Calculated properties

Crystal, Space group, Case, Theory, Remark, Result
Sn4Pd7NiHf4, "P-43m, no. 215", -, r2SCAN+rVV10, doubtful: the cell and its end members may not have kept one structure, excess enthalpy over a mechanical mixture of Fm-3m HfPd2Sn and Fm-3m HfNi2Sn 10.13 meV per atom
ordered Mg0.25Cd0.75S0.5Se0.5, "Fmm2, no. 42", "substitutional chlorine on the sulfur site (Cl_S), 1/8 substitution", HSE06 hybrid DFT, -, theoretical maximum gap around the Fermi energy 2.054 eV; theoretical highest occupied to lowest unoccupied eigenvalue gap 0.000 eV
CoCuAl3, R3m, "(11-20) surface, 8.2 Å film", DFT (PBEsol), -, average DOS within approximately ±0.2 eV of the Fermi level 0.641 states/eV per atom; spin polarization near EF -35.66 %; largest local magnetic moment (spin contribution) 1.473 Bohr magnetons
CsCl-type ruthenium monosilicide, "Pm-3m, no. 221", "substitutional hafnium on the ruthenium site (Hf_Ru), 1/16 substitution", DFT (PBEsol), -, average DOS within approximately ±0.4 eV of the Fermi level 0.345 states/eV per atom
PbCa2Br6, "C2/m, no. 12", "sheet, 2-layer slab", r2SCAN+D3(BJ), -, cleavage energy Ecl 0.18 J/m^2
InBa(010) surface, "Cmcm, no. 63", 18.7 Å thick film, r2SCAN meta-GGA, -, surface energy γ 0.37 J/m^2
MgLa3Al2, P4/mmm, "(110) surface, 10.6 Å film", rev-vdW-DF2, -, average DOS within approximately ±0.2 eV of the Fermi level 1.002 states/eV per atom
ZrTi3C2, P-3m1, "N substituting for C (next to 6 Ti), 1 in 12", r2SCAN meta-GGA, -, average DOS within approximately ±0.4 eV of the Fermi level 0.773 states/eV per atom
Au4In4Sn3Bi, Pm, -, r2SCAN meta-GGA, -, average DOS within approximately ±0.4 eV of the Fermi level 0.408 states/eV per atom; Hill-averaged shear modulus GH 11.18 GPa; polycrystalline Young's modulus (Hill) 31.46 GPa; excess enthalpy over a mechanical mixture of R-3m AuInBi and R-3m AuInSn 2.397 meV per atom; νH 0.407; aggregate compressional wave velocity VP 2.672 km/s
IrSr3N3(0001) surface, "P63/m, no. 176", 5.2 Å thick film, HSE06 hybrid DFT, -, average DOS within approximately ±0.2 eV of the Fermi level 0.878 states/eV per atom
Rb2HOBr(010) surface, "P21/m, no. 11", 8.8 Å thick film, HSE06 hybrid DFT, -, theoretical Eg^dir 4.598 eV
ScGaAlN3, P3m1, "Ti substituting for Sc, 1 in 4", r2SCAN meta-GGA, "doubtful: the moment doesn't fit the electron count, so bands are partly filled on this k-mesh", cell spin magnetic moment 0.838 Bohr magnetons; largest local magnetic moment (spin contribution) 0.497 Bohr magnetons
PtFeTi2(110) surface, "P4/mmm, no. 123", 10.1 Å thick film, DFT (PBEsol), -, theoretical bandgap 0.00 eV
ordered Ga0.2Al0.8As0.4Sb0.6, "I-4m2, no. 119", -, HSE06 hybrid DFT, -, cell volume per atom 26.7 Å³/atom
GeBi4Te7, "P-3m1, no. 164", "substitutional erbium on the bismuth site (Er_Bi) (site 2 of 2), 1/12 substitution", HISS, -, theoretical highest occupied to lowest unoccupied eigenvalue gap 1.157 eV; cell spin magnetic moment 3 Bohr magnetons; largest local magnetic moment (spin contribution) 3.010 Bohr magnetons
Cu3SbSe4, "I-42m, no. 121", "substitutional gallium on the antimony site (Ga_Sb), 1/4 substitution", r2SCAN meta-GGA, -, a 5.619 Å; lattice constant c 11.23 Å; average distance from the dopant site to its 4 nearest neighbors 2.433 Å; volumetric strain based on volume per atom -2.088 %
ordered K0.4Li0.6I, "C2/m, no. 12", "neutral vacant lithium site (Vac_Li) (6-fold site), simulation box of 30 atoms", RS-DDH, doubtful, cell spin magnetic moment 1 Bohr magnetons
ZrV2Ga4, I4/mmm, "Sc substituting for Zr, 1 in 4", r2SCAN+SOC, doubtful: it includes the strain energy of another functional's geometry, substitution energy E_sub -0.06 eV
Ga2Rh4La3(010) surface, "C2/m, no. 12", 8.4 Å thick film, DFT (PBEsol), -, average DOS within approximately ±0.2 eV of the Fermi level 0.720 states/eV per atom
SnPd5Te2, "I4/mmm, no. 139", -, rVV10, without LO-TO splitting, maximum zone-center phonon frequency (no LO-TO splitting) 197 1/cm
Pd4PtTa2(100) surface, "C2/m, no. 12", 8.9 Å thick film, PBEsol+SOC, -, average DOS within approximately ±0.2 eV of the Fermi level 0.654 states/eV per atom
AlPd4(001) surface, "P213, no. 198", 13.2 Å thick film, EAM (force field), -, surface energy γ 1.51 J/m^2
Ge4RuP4, P1, -, DFT (PBEsol), -, formation enthalpy -0.26 eV atom⁻¹
W3TaSSe7, "Cm, no. 8", "neutral vacant selenium site (Vac_Se) (site 2 of 7), simulation box of 24 atoms", vdW-DF-cx, "doubtful: the cells may differ in a second way, such as a distortion that only some of them made, so their differences needn't come from the stated change", average DOS within approximately ±0.4 eV of the Fermi level 0.161 states/eV per atom